- initially clean monoclinic ZrO<sub>2</sub>(-111) with 1.5 O per nm² each replaced by 2 F, cell area 1.33 nm²: r2SCAN+rVV10 mean net atomic charge (Bader) before modification, surface Zr that gains 1 added F neighbors 2.65 e, mean atoms-in-molecules (AIM) Bader charge after the modification for surface Zr having 1 added F in its coordination shell 2.70 e, pre-modification average Zr–O back-bond distance (bonds that remain unbroken) at surface Zr sites that bind 1 added F 2.174 angstrom, average length of the unbroken Zr–O back bonds after surface modification, for surface Zr atoms with 1 added F attached 2.162 angstrom
- amorphous form of InGaZnO<sub>4</sub>, O atom (bonded to 2 In, 1 Ga and 1 Zn; 2.83 Å from the defect) at interstitial H (charge -1; as H on metal; nearest metals In at 1.9 Å, In at 1.9 Å, Ga at 2.8 Å, Ga at 2.8 Å and Zn at 3.2 Å): HSE06 on r2SCAN geometries (remark: such values missed their lab check; a learned potential made the glass; usually not the lowest form at this charge; includes a lasting rearrangement of the glass) oxygen-17 quadrupolar coupling C_Q 3.57 MHz
- interstitial oxygen in amorphous indium gallium zinc oxide (In:Ga:Zn = 2:1:2), site where the defect of charge 0 relaxes into a peroxide species, one O with Ga and In neighbors at 1.98 and 2.24 Å, its partner with Zn neighbors at 1.95 and 1.99 Å: HISS (remark: a learned potential made the glass; not checked against measurements, and a related check on crystals missed; a single hole may be bound too weakly; one site in one model; a lower form of another sort isn't counted) effective correlation energy U -1.37 eV
- the aqueous cleavage of the Sc-N bond of Sc(OH)2(H2O)-NHSc(OH)2(H2O) (a cluster model of ScN) by H3PO4, 3 further explicit waters, etchant at 1 mol/L, a path on which the metal first binds the new group: r2SCAN-D4/SMD//B3LYP-D4 (remark: this method missed its lab check; rough, as its top isn't a saddle; the metal has fewer neighbors than in many solids, so may react far more easily than its film; the metal may hold too few waters; ωB97M-V's barriers on metals are below measured ones; forms with a further bridge, which can be much lower, were left out) ΔG‡ at 25 °C (maximum rise in G from the reactants or any prior minimum) 53.7 kJ mol⁻¹, lg(k/s⁻¹) per bond from Eyring theory at 25 °C and c(etchant) = 1 mol/L 3.4
- the gas-phase dissociative ionization e⁻ + Hf(NMe2)(OMe) → Hf(OMe)⁺ + NMe2 + 2 e⁻: CCSD(T)//ωB97X-D3(BJ) (remark: not checked against measurements; spin-contaminated) thermodynamic threshold energy at 0 K 10.11 eV
- diamond-cubic germanium [#227], Rh on a lattice site (Rh<sub>Ge</sub>), net charge -1 per defect, number density 1 x 10^20/cm^3, scattering by free charge carriers excluded: r2SCAN + T-matrix and Boltzmann transport (remark: this method missed its lab check on dopants that give free carriers; rough, as its electronic state depends on the k-points) reduction in lattice thermal conductivity at 300 K 62 %, additional thermal resistivity at 300 K 27 m K/kW
- amorphous InZnO_x (In/Zn = 1/1), In atom (with a share of the trapped electrons; neighbours O at 2.11, 2.26 and 2.28 Å; nearest metal In at 3.06 Å; 1.67 Å from the defect) at an O vacancy (charge 0; the missing O was bonded to 4 In; nearest metals In at 1.7 Å, In at 2.2 Å, In at 2.3 Å, In at 2.6 Å and Zn at 3.1 Å): DFT (r2SCAN) (remark: such values missed their lab check, which had only other elements; a learned potential made the glass; includes a lasting rearrangement of the glass) ¹¹⁵In NMR quadrupolar coupling parameter C_Q 268 MHz, asymmetry parameter η of the electric field gradient tensor 0.46
- amorphous Al2O3 with 7.2 OH per nm², reaction Mo(CO)6 → Mo(CO)5* + CO at a full inhibitor layer of isopropanol (bound by iPrOH + OH* → C3H7O* + H2O; 3.6 per nm²), less one molecule per cell,, 1.11 nm² cell, gas at 10 Pa: transition-state theory on ωB97M-V//r2SCAN+rVV10 (remark: not checked against measurements; one patch of a glass that a learned potential made; the slab has a lower form; with estimated vibrations) log10 of the net rate per site in s⁻¹ at 150 °C, for this reaction in the absence of competing ones -10.9, log10 of the net rate per site in s⁻¹ at 250 °C, for this reaction in the absence of competing ones -8.8, log10 of the net rate per site in s⁻¹ at 350 °C, for this reaction in the absence of competing ones -7.4
- RhZn [#221]: r2SCAN + Boltzmann transport with electron-phonon scattering (remark: this method missed its lab check on Hall coefficients for a constant mean free path) weak-field ordinary Hall coefficient at 295 K 1.55 ×10⁻¹⁰ m³/C, phonon-limited Hall mobility μ<sub>H</sub> at 295 K 35 cm² V⁻¹ s⁻¹
- loss of one Br atom from adsorbed AlHBr<sub>2</sub> to the Al/Sc-terminated Al<sub>3</sub>Sc(111) surface, leaving AlHBr* and Br*: r2SCAN+rVV10//rev-vdW-DF2 (remark: this method puts whole depositions too far uphill) ΔE<sub>r</sub> (each adsorbed species calculated separately) -0.31 eV
- gaseous phenol, C atom (bonded to O and 2 C), isolated molecule: HSE06 ΔSCF on r2SCAN+rVV10 geometries C 1s binding energy (referenced to the vacuum level, calibrated to one measured line) 292.13 eV, XPS chemical shift of C 1s vs. C bonded to 4 H in CH<sub>4</sub>(g) 1.29 eV
- loss of one H atom from adsorbed CH<sub>2</sub>CHCHCH<sub>2</sub> to the N/Ti-terminated TiN(100) surface, leaving CH<sub>2</sub>CHCHCH* and H*: harmonic transition-state theory on optB88-vdW//rev-vdW-DF2 (remark: the same calculation in rev-vdW-DF2 missed its lab check on barriers) decadic logarithm of the forward rate coefficient in s⁻¹ at 200 °C -6.9, decadic logarithm of the forward rate coefficient in s⁻¹ at 300 °C -3.3, decadic logarithm of the forward rate coefficient in s⁻¹ at 400 °C -0.7, log10 of the reverse rate coefficient in s⁻¹ per surface site at 300 °C, for unit coverages of the reacting species 7.0, common logarithm of the reaction probability per molecule striking the surface from the gas at 300 °C -10.4